Calculated properties

(111) Sc₂CrH₆ surface (space group No. 225), 15.0 Å thick / r2SCAN+rVV10 / ionization energy: 3.20 eV
ordered Ga₀.₂₅Al₀.₇₅Sb₀.₅As₀.₅ (space group No. 38) / AM05 / energy of formation: -0.23 eV/atom
ZrWTi₃C₅ (space group No. 160), neutral W-on-Zr antisite (W_Zr), 40-atom host supercell, chemical potentials taken from the elemental phases / PET-OMAD-S (machine-learned potential) / defect formation energy: 0.98 eV
ordered Cs₀.₅Rb₀.₅KLu₂P₂O (space group No. 38) / r2SCAN / mean electron mass: 0.36 m_e
HfTi6SiC4 (space group P-6m2), Zr substituting for Ti (site 2 of 3), 1 in 24 / HSE06 / density of states within about 0.4 eV of the Fermi level: 0.316 states/eV per atom
(101̄0) Co₃Zn surface (space group No. 166), 5.8 Å thick / PBEsol / surface energy: 2.33 J/m2
HfFe₄Al (space group No. 216), substitutional Zr on the Hf site (Zr_Hf), 1/4 substitution / AM05 (remark: doubtful: it includes the strain energy of another functional's geometry) / substitution energy: 0.11 eV
Na₂MnSiSe₄ (space group No. 81) / r2SCAN / lattice constant a: 6.686 Å / lattice constant c: 9.479 Å